monoclinic Ba2Bi2S5 in C2/m, #12 | r2SCAN+D3(BJ)-ATM | electron effective mass: 0.37 m_e